Computed values

near-interfacial V_N in an amorphous Al$_2$O$_3$/Si$_3$N$_4$ bilayer, both layers amorphous (d = 5.2 Å from interface 2 into a-Si$_3$N$_4$, local coordination 3 × Si) was studied in HSE (remark: one site in one model; a metastable level; not converged with the cell's size; this method missed its lab check), where its E(-2/-3) − E$_V$, with E$_V$ of amorphous Si$_3$N$_4$ equals 2.16 eV, its trap depth below the conduction band of amorphous Si$_3$N$_4$, -2/-3 transition equals 2.28 eV, its E(-2/-3) − E$_V$, with E$_V$ of amorphous Al$_2$O$_3$ equals 4.28 eV and its trap depth below the conduction band of amorphous Al$_2$O$_3$, -2/-3 transition equals 1.15 eV.